Li1 N2 V1 [P4/nmm, No. 129], temperature: 300; Boltzmann equation in PET-OMat (on a structure that the potential relaxed and DFT didn't); Λ$_{50}$ at 300 K (phonon BTE, MLIP) 17.9 nm
Al1 Ga1 Sb2 [R3m, No. 160], temperature: 300, grain: 50; Boltzmann equation in PET-MAD (on a structure that the potential relaxed and DFT didn't); Λ$_{50}$ at 300 K (phonon BTE, MLIP) 1071.4 nm; κ$_l$,avg (grain size 50 nm, 300 K, MLIP-BTE) 6.3 W m-1 K-1
CsNa2Ag3P2 [R-3m], temperature: 300; Boltzmann equation in PET-MAD (on a structure that the potential relaxed and DFT didn't); Λ$_{50}$ at 300 K (phonon BTE, MLIP) 4.7 nm
SrNiF6 [R-3], temperature: 300; Boltzmann equation in PET-MAD (on a structure that the potential relaxed and DFT didn't); Λ$_{50}$ at 300 K (phonon BTE, MLIP) 6.0 nm
Ge2 O6 Pt1 [P-31m, No. 162], temperature: 300, grain: 20; Boltzmann equation in PET-MAD (on a structure that the potential relaxed and DFT didn't); Λ$_{50}$ at 300 K (phonon BTE, MLIP) 113.7 nm; κ$_l$,avg (grain size 20 nm, 300 K, MLIP-BTE) 10.6 W m-1 K-1
Ba1 F8 Sc2 [C2/m, No. 12], temperature: 300; Boltzmann equation in PET-OMAD (on a structure that the potential relaxed and DFT didn't); Λ$_{50}$ at 300 K (phonon BTE, MLIP) 6.1 nm
BaZn2P2 [P-3m1], temperature: 300, grain: 50; Boltzmann equation in PET-MAD (on a structure that the potential relaxed and DFT didn't); Λ$_{50}$ at 300 K (phonon BTE, MLIP) 43.2 nm; κ$_l$,avg (grain size 50 nm, 300 K, MLIP-BTE) 3.5 W m-1 K-1
Ba1 Be4 N4 Sr1 [I422, No. 97], temperature: 300; Boltzmann equation in PET-OMAD (on a structure that the potential relaxed and DFT didn't); Λ$_{50}$ at 300 K (phonon BTE, MLIP) 10.5 nm
K4 P2 S6 [C2/m, No. 12], temperature: 300; Boltzmann equation in PET-OMAD (on a structure that the potential relaxed and DFT didn't); Λ$_{50}$ at 300 K (phonon BTE, MLIP) 6.7 nm
As1 S2 Sc1 Si1 [Pmn2$_1$, No. 31], temperature: 300; Boltzmann equation in PET-OMAD (on a structure that the potential relaxed and DFT didn't); Λ$_{50}$ at 300 K (phonon BTE, MLIP) 47.5 nm
As2 O8 Pb1 Zr1 [I-4, No. 82], temperature: 300; Boltzmann equation in PET-MAD (on a structure that the potential relaxed and DFT didn't); Λ$_{50}$ at 300 K (phonon BTE, MLIP) 6.3 nm
F1 La1 O1 [F-43m, No. 216], temperature: 300; Boltzmann equation in PET-MAD (on a structure that the potential relaxed and DFT didn't); Λ$_{50}$ at 300 K (phonon BTE, MLIP) 27.1 nm